Calculated properties

| compound | space group | system | functional | bandgap calculated with G0W0 [eV] |
|---|---|---|---|---|
| GePN₃ | P2₁ | atoms: as cut | G0W0 from r2SCAN | 6.05 |
| CdIn4P4Se | R3m | - | G0W0 from r2SCAN | 1.30 |